HSE06 run on cubic Ge1 O7 V2 in #205 finished: calculated least direct gap = 3.95 eV
HSE06 run on tetragonal Cu1 Nd1 O1 Te1 in #129, temperature: 300 finished: lattice thermal conductivity along c at 300 K by the Boltzmann equation in HSE06 = 0.75 W/(m K)
r2SCAN run on orthorhombic ordered Mg0.5Zn0.5O in #33 finished: density = 4.28 g/cm³, energy above competing phases = 52 meV/atom, cohesive energy = 4.47 eV/atom
r2SCAN+U, with HSE06's ε∞ run on MgFe3Cr8O16 in P-4m2 finished: static dielectric constant = 13
r2SCAN run on cubic N4 Nb3 Ti1 in #221 finished: formation energy = -1.3 eV per atom
r2SCAN run on orthorhombic As1 Ge1 Pr2 in #63 finished: shear modulus = 44 GPa, Young's modulus = 109 GPa
Boltzmann equation in r2SCAN+rVV10 run on monoclinic As1 Be1 P1 Si1 in #9 finished: share of the lattice thermal conductivity that is tunnelling between modes at 300 K by the Boltzmann equation in r2SCAN = 0.00 %, ratio of the best direction's lattice thermal conductivity to the worst's at 300 K by the Boltzmann equation in r2SCAN = 1.09, lattice thermal conductivity in its worst direction at 300 K by the Boltzmann equation in r2SCAN = 76.20 W/(m K), mean width of the phonons, as a share of their frequency, at 300 K by the Boltzmann equation in r2SCAN = 0.30 %, mean lattice thermal conductivity in r2SCAN with dispersion forces at 300 K = 78.7 W/(m K)
DD-r2SCANH with spin-orbit coupling run on monoclinic Al2 As4 Sr3 in #15 finished: excess of the least direct gap over the band gap by DD-r2SCANH = 0.00 eV
G0W0@r2SCAN run on 1T-rhodium ditelluride finished: lifetime of electrons at 2 eV by G0W0 = 8.8 fs, inelastic mean free path of electrons at 2 eV by G0W0 = 6.3 nm, inelastic mean free path of electrons at 5 eV by G0W0 = 2.78 nm, lifetime of holes at 2 eV by G0W0 = 4.4 fs, inelastic mean free path of holes at 2 eV by G0W0 = 1.3 nm
r2SCAN run on wurtzite CdS in P63mc finished: bulk modulus = 60 GPa; vs experiment: bulk modulus 59 GPa (hexagonal, polycrystal, 293 K)
r2SCAN+U run on LiNbO3-type LiUO3 finished: formation energy = -3.2 eV per atom; vs experiment: formation enthalpy -1522.3 kJ/mol, or -3.1555 eV/atom (298.15 K)
r2SCAN run on monoclinic O8 Ta2 Zn3 in #15 finished: lattice thermal conductivity along a at 300 K by the Boltzmann equation in r2SCAN = 6.33 W/(m K), lattice thermal conductivity along b at 300 K by the Boltzmann equation in r2SCAN = 5.40 W/(m K), lattice thermal conductivity along c at 300 K by the Boltzmann equation in r2SCAN = 5.66 W/(m K), free path beyond which half of the heat is carried at 300 K by the Boltzmann equation in r2SCAN = 98.8 nm, mean lattice thermal conductivity with one isotope of each element at 300 K by the Boltzmann equation in r2SCAN = 5.64 W/(m K), share of the heat-carrying phonons' scattering that is by four-phonon collisions at 300 K by the Boltzmann equation in r2SCAN = 6.6 %